NbW2Mo (Immm); r2SCAN; formation energy: -0.1 eV/atom
HfZrIr (001) surface (Pnma); r2SCAN (remark: on (001), O next to Hf and Zr, H to Ir); energy of H2O's fragments side by side in r2SCAN: -3.29 eV